Calculated properties

1. ordered LiCl0.8Br0.2 [Immm], ε_biax = +2.4% in the (010) plane, all other strains zero: HSE06@PBE calculated smallest direct gap 6.626 eV